DFT results

* C₅H₄BrNO₃ (Pna2₁, orthorhombic): r2SCAN+rVV10 energy spacing of the two uppermost valence bands 0.00 eV
* orthorhombic dicalcium germanide: r2SCAN meta-GGA energy spacing of the two uppermost valence bands 0.30 eV